Computed values

Fe2RhCoAl4 in P4/mmm by LDA → theoretical band gap 0.0 eV
tetragonal Cd1 Mg1 O3 Sn1 in P4mm, no. 99, at p = 6 GPa by PBE+D3(BJ) → volume 13 Å³/atom